crystal, space group, case, functional, remark, result
α-cristobalite SiO2(101) with 4.9 single silanols per nm², -, "S atom (in C2H7NSSb; bonded to H and Sb) of the adsorbed product of the step O-Sb(NMe2)2* + H2S → O-Sb(NMe2)(SH)* + HNMe2 (earlier: Sb(NMe2)3 binds at O-H and loses NMe2 as HNMe2), coverage 0.61 per nm²", r²SCAN ΔSCF on r²SCAN+rVV10 geometries, not checked against measurements; the product may have lower forms, initial-state term of ΔEB(S 2p3/2) relative to S attached to 2 H in H2S gas 0.26 eV
monoclinic HfO2, P21/c, "In on Hf's site next to Nb on Hf's site, net spin 1 μB at charge +1 and 0 μB at charge 0", HSE06, the host itself traps this carrier about as well, donor level (+/0) above Ev 0.40 eV; donor ionization energy (+/0) 5.32 eV